DFT results

At the r2SCAN meta-GGA level, hexagonal InCoLa₃S₇ [P6₃, no. 173] (at a temperature of 300 K) shows a median mean free path of heat-carrying phonons of 30 nm, a median vg (heat carriers) of 2.2 km/s and a κ-weighted median phonon relaxation time of 12 ps.
According to HSE06 with spin–orbit coupling, tetragonal Bi₂CdSr [I4/mmm, no. 139] has a thermoelectric power of the undoped crystal parallel to the a axis at room temperature of -118 μV/K, a thermoelectric power of the undoped crystal parallel to the a axis at 600 K of -99 μV/K, a thermoelectric power of the undoped crystal parallel to the a axis at 900 K of -85 μV/K, an intrinsic Scc(300 K) of 102 μV/K, an intrinsic Scc(600 K) of 92 μV/K and an intrinsic Scc(900 K) of 74 μV/K.
According to r2SCAN meta-GGA, orthorhombic RhLaSi₂ [Cmcm, no. 63] has a lanthanum phonon band centre of 112 cm^-1, a rhodium phonon band centre of 148 cm^-1 and a silicon phonon band centre of 252 cm^-1.
According to r2SCAN with spin–orbit coupling, CB electrons in hexagonal Zn₂Sr₂Sb₂O [P6₃/mmc, no. 194] (remark: The undoped crystal's own electrons and holes change the coefficient by 10 μV/K or more up to 10¹⁸ per cm³ at 900 K, and the second set's often at heavier doping and lower temperature too. Those values hang on the gap, and on giving electrons and holes the same relaxation time. r2SCAN usually makes a gap too narrow. HSE06 gives these bands a gap of 0.94 eV) has a Seebeck coefficient at 600 K and a carrier concentration of 1e+18 cm⁻³ of -570 μV/K, a Seebeck coefficient at 600 K and a carrier concentration of 1e+19 cm⁻³ of -374 μV/K, a Seebeck coefficient at 600 K and a carrier concentration of 1e+20 cm⁻³ of -186 μV/K and a Seebeck coefficient at 600 K and a carrier concentration of 1e+21 cm⁻³ of -53 μV/K.
At the r2SCAN with spin–orbit coupling level, mobile holes (h⁺) in trigonal CaBa₂O₃ [P3̄m1, no. 164] shows a Seebeck coefficient at room temperature and a carrier concentration of 1e+18 cm⁻³ of 746 μV/K, a Seebeck coefficient at room temperature and a carrier concentration of 1e+19 cm⁻³ of 548 μV/K, a Seebeck coefficient at room temperature and a carrier concentration of 1e+20 cm⁻³ of 352 μV/K and a Seebeck coefficient at room temperature and a carrier concentration of 1e+21 cm⁻³ of 170 μV/K.
According to r2SCAN meta-GGA, tetragonal LiBO₂ (remark: signs depend on the cell's orientation) has a piezoelectric strain tensor component d14 of 0.4 pC/N and a piezoelectric strain tensor component d36 of 11.4 pC/N.
According to r2SCAN meta-GGA, tetragonal InMg₂AgS₄ [I4̄2m, no. 121] has an elastic constant C11 of 73.8 GPa, an elastic constant C12 of 53.5 GPa, an elastic constant C13 of 52.5 GPa, an elastic constant C33 of 70.0 GPa, an elastic constant C44 of 26.1 GPa and an elastic constant C66 of 26.9 GPa.
At the r2SCAN meta-GGA level, MgRu2O6 [P-31m] shows an averaged Mg self-IFC of 103 N/m, an averaged Ru self-IFC of 463 N/m and an averaged O self-IFC of 213 N/m.
According to r2SCAN meta-GGA, trigonal SnMgTeO₆ [P3̄1c, no. 163] (at a temperature of 300 K) has a wavenumber below which modes carry 50% of the heat in a polycrystal with 100 nm grains of 117 cm^-1 and a wavenumber below which modes carry 90% of the heat in a polycrystal with 100 nm grains of 262 cm^-1.
According to r2SCAN with spin–orbit coupling, CB electrons in triclinic Cs₂PSe₅ [P1̄, no. 2] has a Seebeck coefficient at room temperature and a carrier concentration of 1e+18 cm⁻³ of -569 μV/K, a Seebeck coefficient at room temperature and a carrier concentration of 1e+19 cm⁻³ of -372 μV/K, a Seebeck coefficient at room temperature and a carrier concentration of 1e+20 cm⁻³ of -185 μV/K and a Seebeck coefficient at room temperature and a carrier concentration of 1e+21 cm⁻³ of -36 μV/K.
At the HSE06 with spin–orbit coupling level, tetragonal Mg₃BN₃ [P4/mmm, no. 123] shows a ni at 900 K of 6.2e+16 per cm³.
According to r2SCAN meta-GGA, tetragonal Fe₂Sr₂OS₂F₂ [I4/mmm, no. 139] has an averaged Sr self-IFC of 106 N/m, an averaged Fe self-IFC of 105 N/m, an averaged O self-IFC of 146 N/m, an averaged S self-IFC of 89 N/m and an averaged F self-IFC of 83 N/m.